First-principles data

- surface reaction SiBr$_2$N(CH$_3$)$_2$_ads → N(CH$_3$)$_2$_ads + SiBr$_2$_ads on Mo$_5$Si$_3$(110), Si termination: rev-vdW-DF2 breaking N-Si bond distance at the TS 2.82 Å, modulus of the imaginary harmonic frequency of the transition structure on a rigid slab 157 cm^-1, net charge on the adsorbate at the saddle point (Bader partitioning) -0.79 e, zero-point energy correction to the forward activation energy -0.07 eV
- β-gallium oxide in C2/m, substitutional rhenium on the gallium site, charge +4, on the Ga site with 4 O at 1.84 to 1.87 Å, atom: O with 1 Re at 1.75 Å, 1.7 Å from the defect: r2SCAN ground-state q$_{Bader}$(O) -0.90 e, change in O Bader charge relative to the perfect crystal 0.40 e
- a-InGaZnO (In:Ga:Zn = 1:1:4) with one O atom replaced by F, at an O site originally bonded to Ga at 1.84 Å, Zn at 1.99 Å, In at 2.18 Å, Zn at 2.25 Å: r2SCAN (remark: a learned potential made the glass; not checked against measurements; one site in one model) Fermi level, counted upwards from the conduction band minimum, at which the ion takes two electrons and parts into a neutral O vacancy and a distant ion (charge +1) 0.68 eV
- Si(001) with an overlayer of Si$_4$O$_5$N$_2$, Si atom (bonded to 1 H at 1.49 Å and 3 Si at 2.29 to 2.34 Å; bonded to the added H; 0.9 Å into the Si from the interface) at interstitial H (charge -1; 1.0 Å into the Si from the interface) in a stack: PBEsol ΔSCF on HSE06 geometries (remark: atoms' shifts narrowly missed their lab check; one small model of the interface; a bond of the stack has broken; the frozen core made Si's shifts 12% too large in test molecules) Si 2p core-level shift relative to the same atom in the defect-free structure -0.48 eV, Si 2p binding-energy shift excluding final-state screening, vs. the same atom with no defect -0.47 eV, Si 2p chemical shift due to final-state effects, relative to the same atom in the defect-free system -0.01 eV
- reaction Rh(acac)(cod)* → Rh(cyclo[CH2CH2CHCHCH2CHCHCH])(acac)* + H* on Rh(111) precovered with 5.7 CO per nm², 1.57 nm² cell, acac: acetylacetonate, cod: 1,5-cyclooctadiene: harmonic transition-state theory on rev-vdW-DF2 (remark: this method missed its lab check on clean surfaces' barriers; any barrier to entering the layer is left out; may be too fast, as any rise to the separated fragments isn't counted) log₁₀ of the reaction probability per gas-surface collision at 300 °C, without blocking by the layer 0.0
- aqueous cleavage of the Si-O bond of Si(OH)3-OB(OH)3⁻ (a cluster model of borosilicate glass) by HF with HCl, 3 further explicit waters, etchant at 1 mol/L, its parts already together, associative path: PBE0-D3(BJ)/SMD//B3LYP-D4 (remark: this method missed its lab check; in ωB97M-V/SMD it lies below a neighboring minimum, so is no barrier from that side) TS2 free energy referenced to the free reactants (H-transfer step, T = 25 °C) -11.4 kJ mol⁻¹, relative Gibbs energy of TS4 (hydrogen transfer, 25 °C, separated reactants taken as zero) -8.5 kJ mol⁻¹
- monoclinic hafnium oxide, substitutional bromine on the oxygen site, charge 0, spin 1/2, on the O site with 3 Hf at a mean 2.08 Å, about C1 symmetry, nucleus: Br with 3 Hf at 2.49 to 2.68 Å and 4 O at 2.60 to 2.84 Å, part of the defect, 2.49 Å from the atom with the most spin: HSE06 (remark: the isotropic part lacks core polarization) a$_{iso}$ for bromine-79 -18.9 MHz, anisotropic ⁷⁹Br hyperfine constant b (A∥ = a + 2b) -2.90 MHz
- zinc-blende CdTe in F-43m, Ni on Cd's site: DD-RSH-CAM (remark: this method missed its lab check) sole stable charge state 0.00 e